Simulation summary

amorphous InGaZnO_x (In/Ga/Zn molar ratio 2/1/1), O atom (bonded to 2 In and 1 Ga at 1.87 to 2.10 Å), defect-free quenched configuration #6 | r2SCAN with semicore states (remark: such values missed their lab check; a learned potential made the glass) | ¹⁷O quadrupolar coupling constant C_Q: 4.74 MHz
CH3CH2OH* → CH3CH2O* + H* on Mo(110) precovered with 10.7 F/nm², 1.12 nm² of surface per periodic cell | RPBE//rev-vdW-DF2 (remark: the layer has a lower arrangement that the search missed; the barrier may be too high, as the path starts above the reactants' lowest state) | activation energy from the adsorbed reactant: 0.96 eV | activation energy of the reverse reaction from the separately adsorbed products: 1.79 eV | TS energy shift, covered minus clean surface, gas-referenced: 0.35 eV
NH adsorbed on Hf/N-terminated HfN(100), 1.03 nm² of surface per periodic cell | r2SCAN+rVV10//rev-vdW-DF2 (remark: not checked against measurements; the surface itself rearranges; the program warned about an electronic state) | integral formation energy per adsorbate at 3.9 nm⁻², NH3(g)/H2(g) references: -0.45 eV
the gas-phase dissociative ionization e⁻ + V(O)H2 → V(O)H⁺ + H + 2 e⁻ | r2SCAN-D4//ωB97X-D3(BJ) (remark: not checked against measurements) | E_th (thermochemical, 0 K): 10.67 eV
InGaZnO4 in P2/m, Sn on In's site next to a vacancy of Ga, Ga and Zn ordered in rows, charge -1, spin 1/2, on the In site with 6 O at a mean 2.19 Å, about C1 symmetry, nucleus: Zn with 4 O at 1.95 to 2.01 Å, 1.98 Å from the atom with the most spin | DFT-HSE06 | local spin population from Voronoi analysis: 0.007 electrons | PAW-sphere s spin population of the atom: -0.004 electrons | p contribution to the site's PAW-sphere spin magnetisation: -0.005 electrons | d-orbital spin population in the atom's PAW sphere: 0.016 electrons
Si(100)-(2×1), with one Cl on each dimer atom, reaction aniline → NHPh* + H* (by N-H scission, opening one of the surface's Si-Si bonds), 1.18 nm² cell | r2SCAN+rVV10 (remark: not checked against measurements) | energy of the adsorbed products relative to the separated reactants, with surface annealing: 0.14 eV
fluorinated bixbyite In2O3(111), with 3.4 F per nm², reaction In(C2H5)* + 2 F* → In vacancy + InF2(C2H5)(g) at a top In atom (originally bonded to 3 O and 3 F), 1.78 nm² cell | RPBE//r2SCAN+rVV10 (remark: not checked against measurements; a state may be metastable) | energy change on desorption of the etch product: 2.14 eV
amorphous SiO2 bearing 4.1 fluorine atoms per square nanometer, reaction HfCl4 → HfCl3* + Cl* (opening one of the surface's Si-O bonds), cell footprint 1.45 nm² | r2SCAN+rVV10 (remark: this method missed its lab check on barriers; one patch of a glass that a learned potential made; the slab has a lower form) | ΔE‡ (from the adsorbed state): 1.14 eV | ΔE_TS (vs. separated reactants): 0.52 eV
CsCl-type NiAl Σ75 (3 -4 0)/(2 -11 10) asymmetric grain boundary (θ = 52.2°) with H solute atoms, putative ground state, 3.25 solutes/nm² | LAK + Landauer transport (remark: the same calculation in r2SCAN missed its lab check on pure metals' clean boundaries; may not be converged) | excess specific resistance relative to the clean boundary: 0.034 fΩ m² | ASR (area-specific resistance): 0.812 fΩ m² | mean probability of electron backscattering into the (3 -4 0) grain for incidence from that grain: 45.2 % | mean probability of electron backscattering into the (2 -11 10) grain for incidence from that grain: 45.8 % | Landauer conductance per unit cross-sectional area: 0.5607 ×10¹⁵ S/m²
rutile TiO2 with 2 Al for Ti and 1 O vacancy in 16 formula units, lowest arrangement found, (101) film at -1% biaxial strain, space group P1, the ideal rutile cell's axes | DFT-PBEsol (remark: the same calculation in PBEsol on the r2SCAN+rVV10 structure missed its lab check; the rutile cell can't hold a distortion that may lower it; for one orientation of the dopants) | a-axis high-frequency permittivity ε_∞: 6.26 | high-frequency dielectric constant along b: 6.23 | high-frequency relative permittivity parallel to the c axis: 7.65
gaseous SnH2(OH2), name: aquadihydridotin | binary-encounter-Bethe (BEB) theory on Hartree-Fock orbitals with an ωB97M-V threshold (remark: not checked against measurements) | total electron-impact ionization cross section Q_ion(70 eV): 7.70 Å² | total electron-impact ionization cross section Q_ion(100 eV): 7.13 Å² | total electron-impact ionization cross section Q_ion(200 eV): 5.33 Å² | total electron-impact ionization cross section Q_ion(500 eV): 3.01 Å² | total electron-impact ionization cross section Q_ion(1000 eV): 1.80 Å²
gaseous RuOCl3, name: trichlorooxoruthenium | B2GP-PLYP-D3(BJ)//ωB97X-D3(BJ) (remark: not checked against measurements) | vertical ionization potential: 9.70 eV | AIE: 9.56 eV | EA (vertical): 3.28 eV | EA_ad: 3.70 eV
Cp adsorbed on Si-terminated NiSi2(111) | rev-vdW-DF2 | net adsorbate charge (Bader partitioning of the electron density): -0.53 e | ΔΦ (after minus before adsorption) at one adsorbate per 1.15 nm²: -0.22 eV | ω_max of the adsorbate (harmonic): 3132 cm^-1
amorphous ternary oxide containing indium and gallium in a mole ratio of 3 to 1, O atom (bonded to 3 In; 3.83 Å from the defect) at interstitial H (charge -1; as H on metal; nearest metals In at 1.8 Å, In at 2.0 Å, Ga at 2.4 Å, In at 2.9 Å and In at 3.5 Å) | HSE06 on r2SCAN geometries (remark: such values missed their lab check; a learned potential made the glass; usually not the lowest form at this charge; includes a lasting rearrangement of the glass) | ¹⁷O quadrupolar coupling constant C_Q: 6.53 MHz
the gas-phase dissociative ionization e⁻ + CF3CH2I → CF3CH2 + I⁺ + 2 e⁻, parent molecule: 1,1,1-trifluoro-2-iodoethane | PBE0-D3(BJ)//ωB97X-D3(BJ) | E_th (thermochemical, 0 K): 12.65 eV
amorphous HfO2 surface bearing 6.7 OH groups per nm², reaction MoO2Cl2 → MoO2Cl* + Cl* at a full inhibitor layer of butylphosphonic acid (bound by BuPO3H2 + OH* → PC4H10O3* + H2O; 3.3 per nm²), less one molecule per cell,, 10 Pa gas pressure, 1.19 nm² cell | transition-state theory on rev-vdW-DF2//r2SCAN+rVV10 (remark: not checked against measurements; one patch of a glass that a learned potential made; with estimated vibrations) | base-10 logarithm of the unimolecular rate constant from the adsorbed state in s⁻¹ at 400 °C: 10.5
the gas-phase ion-pair formation e⁻ + MgMe(OH) → Mg(OH)⁺ + CH3⁻ + e⁻ | r2SCAN-D4//ωB97X-D3(BJ) (remark: not checked against measurements) | E_th (thermochemical, 0 K): 10.06 eV
substrate-free ZrO2 film with a thickness of 8 cation layers, cut parallel to the (101) plane of the polar Pca21 crystal, polar axis c, with 1 × (3 O replaced by 2 N) on each face per 37 Å² cell, faces named by its polarization as cut | r2SCAN+rVV10 (remark: not checked against measurements; the film left that phase as it relaxed, and what it became depends on the search) | mean cation Bader charge Q_B in cation layer 1 from the positively polarised surface: 2.47 e | mean cation Bader charge Q_B in cation layer 2 from the positively polarised surface: 2.57 e | mean cation Bader charge Q_B in cation layer 3 from the positively polarised surface: 2.67 e | mean cation Bader charge Q_B in cation layer 4 from the positively polarised surface: 2.68 e | mean cation Bader charge Q_B in cation layer 5 from the positively polarised surface: 2.68 e | mean cation Bader charge Q_B in cation layer 6 from the positively polarised surface: 2.66 e
Mo(CO)6/RuAl(110), clean surface, undissociated, 1.00 molecules/nm² | r2SCAN+rVV10 (remark: at best metastable, as a reacted form is lower in r2SCAN+rVV10) | shortest Mo_ads–Al_surf bond distance: 2.83 Å | shortest C_ads–Ru_surf bond distance: 1.93 Å | shortest C_ads–Al_surf bond distance: 2.26 Å | shortest O_ads–Ru_surf bond distance: 2.17 Å | largest Δd(Mo-C) on adsorption: 0.335 Å | largest Δd(C-O) on adsorption: 0.098 Å
Ru(CH3C(O)CHC(CH2)O) moiety bound to the (10-11) face of elemental ruthenium | rev-vdW-DF2 (remark: this method missed its lab check) | formation energy w.r.t. Ru(s) + CH4(g) + H2O(g) + H2(g): 4.19 eV
gas-phase dissociative ionization e⁻ + MoCpH(CO)2 → MoCpH(CO) + CO⁺ + 2 e⁻ | B2GP-PLYP-D3(BJ)//ωB97X-D3(BJ) (remark: not checked against measurements; a ground state's spin is unsure) | E_th (thermochemical, 0 K): 16.21 eV
graphite(0001), one impact of a neutral 42 eV Ar atom, incident along the normal, on a line that passes 0.70 Å from C at the top and 0.72 Å from C at the top, slab at 0 K, depths below the host's highest atom, negative above it | r2SCAN molecular dynamics (remark: one trajectory, not a mean) | kinetic energy of the substrate at t = 0.9 fs: 0.00 eV | kinetic energy of the substrate at t = 5.5 fs: 0.00 eV | kinetic energy of the substrate at t = 10.1 fs: 0.07 eV | kinetic energy of the substrate at t = 15.1 fs: 1.54 eV | kinetic energy of the substrate at t = 18.7 fs: 6.08 eV | kinetic energy of the substrate at t = 23.3 fs: 13.98 eV
isolated neutral Li–Pb diatomic system, energies in the center-of-mass system, collision at zero impact parameter, lowest state found | scalar-relativistic LDA (remark: not checked against measurements; lacks spin-orbit coupling, which matters here) | distance of closest approach r_0 at E = 1 eV: 1.776 Å | distance of closest approach r_0 at E = 3 eV: 1.626 Å | distance of closest approach r_0 at E = 10 eV: 1.346 Å | distance of closest approach r_0 at E = 30 eV: 1.071 Å | distance of closest approach r_0 at E = 100 eV: 0.795 Å
clean Co(0001) surface with adsorbed methanol, undissociated, 1.19 molecules/nm² | r2SCAN+rVV10 (remark: this method missed its lab check) | binding energy to the surface (negative if bound): -0.70 eV
wurtzite GaN, Ge-for-N substitution (Ge(N)), μ_tot(q = 0) = 1 μB, μ_tot(q = -1) = 0 μB | HISS (remark: such values missed their lab check) | emission linewidth at 0 K for electron capture by the 0 charge state: 0.43 eV | 0 K emission peak width (FWHM) for capture of a VBM hole by the -1 charge state: 0.40 eV
O_i defect in amorphous In-Ga-Zn oxide, cation ratio In:Ga:Zn = 4:1:1, site that forms a peroxide in charge state 0, with O–In bond lengths of 2.21 and 2.24 Å for one O and 2.16, 2.19 and 2.36 Å for the other | DFT-r2SCAN (remark: a learned potential made the glass; not checked against measurements, and a related check on crystals missed; a single hole may be bound too weakly; one site in one model; includes a lasting rearrangement of the glass) | correlation energy U: -0.32 eV
gaseous chlorodimethylaluminium dimer ([AlMe2Cl]2), Al atom (bonded to 2 C and 2 Cl; one of 2 alike), free molecule | r2SCAN ΔSCF on r2SCAN+rVV10 geometries (remark: its lab check passed, but lacked some of these elements; its calibration, in a metal, may not carry over) | Al 2p3/2 photoelectron peak position on a vacuum-referenced binding-energy scale calibrated with one experimental line: 80.08 eV
bare (110) face of tungsten, reaction Mo(CO)6 → Mo(CO)5* + CO* at a full inhibitor layer of pyridine (bound by pyridine → C5H4N* + ½ H2; 4.7 per nm²), less one molecule per cell,, cell footprint 1.48 nm² | rev-vdW-DF2//r2SCAN+rVV10 (remark: not checked against measurements; from a constrained structure, not a true saddle; other bonds change too; the inhibitors move aside, over an unknown barrier; the top may be a constrained point on the way into the layer) | ΔE_TS (vs. separated reactants): -0.06 eV | TS energy on the inhibited surface relative to that on the uninhibited surface, each at its best site: 4.79 eV
gas-phase reaction IrCp(CO)(N2) → IrCp(CO) + N2 | PBE0-D3(BJ) | reactant Ir-N distance to the leaving group: 1.907 Å | total Wiberg-Mayer bond order to the dissociating ligand: 0.69 | inverse compliance constant of the breaking bond: 300 N/m | Bader fragment charge of the leaving ligand before dissociation: -0.22 e | vertical electronic dissociation energy (unrelaxed fragments): 167 kJ/mol
product complex (PC) for the ligand exchange WCl5(g) + Zn(C2H5)2(g) → W(C2H5)Cl4(g) + Zn(C2H5)Cl(g), spin multiplicity 2 | r2SCAN-D4//ωB97X-D3(BJ) (ωB97X-V for some structures) (remark: not checked against measurements; strong spin-orbit coupling is left out) | enthalpy relative to the separated reactants at 298 K: -147.0 kJ/mol
clean Si0.75Ge0.25(001)-(2×1) strained to Si (−1.0%), reaction PH3(g) → PH2* + H* (dissociative adsorption) at the two atoms of one dimer (bare Ge and bare Ge), cell cross-section 2.36 nm² parallel to the surface | HSE06-D3(BJ)//r2SCAN+rVV10 (remark: r2SCAN+rVV10 missed its lab check on barriers; one random arrangement of the alloy; the adsorbed state is at another site) | transition-state energy relative to the adsorbed state: 1.24 eV
CH2NHCHC on the (111) surface of nickel | rev-vdW-DF2 | smallest bond length between C of the adsorbate and Ni of the surface: 1.84 Å | length of the C–C bond in the adsorbed state: 1.40 Å | largest C-H bond length inside the adsorbate: 1.10 Å | largest C-N bond length inside the adsorbate: 1.43 Å | internal N-H bond length of the adsorbate: 1.02 Å